First-principles data

We ran r2SCAN meta-GGA on MnRh2Te2Se2 (C2/m) and found that its mean Bader basin volume (Mn) is 12.1 Å³, its mean Bader basin volume (Rh) is 16.9 Å³, its mean Bader basin volume (Te) is 28.4 Å³ and its mean Bader basin volume (Se) is 24.3 Å³. We ran r2SCAN meta-GGA on CaIn5Al (P4/mmm) and found that its mean Bader basin volume (Ca) is 14.7 Å³, its mean Bader basin volume (In) is 29.5 Å³ and its mean Bader basin volume (Al) is 16.8 Å³. When CsHS2O6F2 (C2/c) is calculated with r2SCAN meta-GGA, the mean Bader basin volume (Cs) is 36.4 Å³, the mean Bader basin volume (H) is 1.1 Å³, the mean Bader basin volume (S) is 3.8 Å³, the mean Bader basin volume (O) is 18.5 Å³ and the mean Bader basin volume (F) is 16.1 Å³. We ran r2SCAN meta-GGA on LaRh4Cu (P-6m2) and found that its mean Bader basin volume (La) is 19.9 Å³, its mean Bader basin volume (Rh) is 17.3 Å³ and its mean Bader basin volume (Cu) is 12.4 Å³.